Simulation summary

monoclinic hafnium dioxide (P2₁/c, #14), F_O–Nb_Hf pair, charge +1, spin 1/2, on the O site with 3 Hf at a mean 2.08 Å, about C1 symmetry, nucleus: Hf with 7 O at 2.04 to 2.28 Å, 3.47 Å from the atom with the most spin by HSE06 hybrid DFT (remark: hardly checked against measurements for such a metal; the isotropic part lacks core polarization) -> Hf-177 isotropic HFCC 7.71 MHz, dipolar ¹⁷⁷Hf hyperfine coupling constant T (A∥ = a_iso + 2T) 0.33 MHz
HfZrO4 (Pc), Ga on Hf's site next to W on Hf's site, polar orthorhombic phase, Hf and Zr in alternate (001) planes, charge 0, spin 1/2, about C1 symmetry, nucleus: Hf with 7 O at 2.02 to 2.27 Å, 3.77 Å from the atom with the most spin by HSE06 hybrid DFT (remark: hardly checked against measurements for such a metal; the isotropic part lacks core polarization) -> Hf-177 isotropic HFCC 3.51 MHz, dipolar ¹⁷⁷Hf hyperfine coupling constant T (A∥ = a_iso + 2T) 0.34 MHz